the reaction Rh(MeCp)(chd)* → Rh(MeCp)* + chd* on Rh(211) precovered with 7.9 NH per nm² (1.78 nm² cell, chd: 1,3-cyclohexadiene) was studied in harmonic transition-state theory on RPBE//rev-vdW-DF2 (remark: DFT didn't follow the whole path; may be too fast, as any rise to the separated fragments isn't counted; the reactant is unbound in this method, so this means little), where its log10(kf/s⁻¹) at 200 °C equals -11.8, its log10(kf/s⁻¹) at 300 °C equals -7.4 and its log10(kf/s⁻¹) at 400 °C equals -4.3.